DFT results

With DFT (PBEsol), we obtain for Al5InWO12 (P1) (remark: doubtful: it includes the strain energy of another functional's geometry) an energy of mixing from In6WO12 and Al6WO12 in the R-3 structure of 28.39 meV/atom.